Computed values

Task: estimate the r2SCAN+rVV10 result for C8H9BrO2 (Pnma).
Answer: energy above hull 241 meV/atom, cohesive energy 4.69 eV/atom and density 1.85 g/cm³